Simulation summary

crystal; symmetry; case; theory; result
hexagonal Ba2Al3Ge; P-6m2, No. 187; -; SevenNet-0 (machine-learned potential); lowest zone-center optical phonon frequency (negative if imaginary) 45.18 cm^-1
trigonal MgZn5O6; P-3m1, No. 164; under 3 GPa; r2SCAN; "lowest zone-center optical phonon frequency (negative if imaginary) 70.95 cm^-1; average high-frequency dielectric constant 4.359; zero-frequency electronic refractive index (directional average) 2.088; birefringence n∥ − n⊥ relative to the optic axis -0.018"